DFT results

TiTa2AgZnSn2Ge (P4mm) by DFT-r2SCAN → formation energy from the elements -0.02 eV per atom